VReSe4 in Cm, monoclinic, at 4 gigapascals / HSE06+D3(BJ) / calculated VBM–CBM gap: 0.00 eV
YCu2Al3 in P6/mmm, hexagonal / r2SCAN+SOC / DOS near E_F (about ±0.2 eV): 0.236 states/eV per atom
C18H10Cl2As2O4 in P21/c, monoclinic / HISS+SOC / calculated VBM–CBM gap: 0.00 eV
MnFe3N4 in Fmm2, orthorhombic / DFT-PBEsol / DOS near E_F (about ±0.4 eV): 0.797 states/eV per atom
C2Cl4N3P in Cmcm, orthorhombic, at 1 gigapascals / HSE06+D3 (remark: doubtful) / effective mass of electrons: 3.40 m_e
Na2MgI4 in Cmmm, orthorhombic / rMGGAC / hole effective mass (harmonic mean over directions): 0.905 m_e
Ca2PdAu3In2 in P3m1, trigonal, at 1 gigapascals / DFT (LDA) / DOS near E_F (about ±0.2 eV): 0.461 states/eV per atom
cadmium manganite in Imma, orthorhombic / DFT-r2SCAN / formation energy: -1.73 eV atom⁻¹
manganese in P63/mmc, hexagonal, at 15 gigapascals / optB88-vdW / DOS near E_F (about ±0.2 eV): 1.274 states/eV per atom
TiNbSn2As2 in P4mm, tetragonal, +4.5% biaxial strain parallel to (001), zero out-of-plane strain / DFT-PBEsol / DOS near E_F (about ±0.2 eV): 0.430 states/eV per atom / strain energy E_s: 61.88 meV/atom / avg. in-plane stress (+ = tension): 10.04 GPa
Pb2CdSn3S6 in C2/m, -1% uniaxial strain along [100] / DFT-HSE06 / calculated minimum vertical band gap: 0.764 eV
MgGaSiN3 in Cc, monoclinic, under biaxial strain of -1% in the (001) plane / DFT-HSE06 / effective mass of electrons: 0.32 m_e
InGeTe3 in P21/m, monoclinic / BEEF-vdW / calculated VBM–CBM gap: 0.00 eV
NbNiSi in Imma / DFT-r2SCAN / V/N: 13.0 Å³/atom
Fe3Co2 in P-3m1, trigonal / RPA@PBEsol (remark: doubtful: it includes the strain energy of another functional's geometry) / formation energy: 0.24 eV atom⁻¹
MnAu2Ag6 in P-1, triclinic, ε_[100] = -2%, uniaxial / DFT-PBEsol / V/N: 16.4 Å³/atom